DFT-r2SCAN run on Ni8Ge3Si (space group Imm2) finished: average DOS within approximately ±0.4 eV of the Fermi level = 0.533 states/eV per atom